WC gives NiSn [#194] (uniaxial [0001] strain of +1.5%) an average DOS within approximately ±0.2 eV of the Fermi level of 0.529 states/eV per atom and an average Fermi velocity of 6.840 10⁵ m/s.
r2SCAN+rVV10 gives HfTiSn2 [P4/mmm] (on the lattice of HfTiAl2) an average DOS within approximately ±0.2 eV of the Fermi level of 0.452 states/eV per atom and an average Fermi velocity of 5.431 10⁵ m/s.